Computed values

Q: What does r2SCAN+rVV10 give for MnTiS4 [P2/m]?
A: The magnetization M is 0.00 μ_B/atom.